Within PBE0, tetragonal SnZnCu2Se4 (I-42m) is found to have a calculated VBM–CBM gap of 1.26 eV. In the lab, SnZnCu2Se4 (tetragonal, I-4) shows a band gap of 1.0 eV.
Within HSE06@PBE, monoclinic ZrGeSi4N8 (Pm) (+3% uniaxial strain along [001]) is found to have a calculated VBM–CBM gap of 3.73 eV.
Within r2SCAN meta-GGA, trigonal AlGaAsSb (P3m1) (+3.6% uniaxial strain along [1-100]) is found to have a calculated VBM–CBM gap of 0.00 eV.
monoclinic Zn5CdO6 (Cm) was studied in r2SCAN meta-GGA, where its calculated VBM–CBM gap equals 0.90 eV.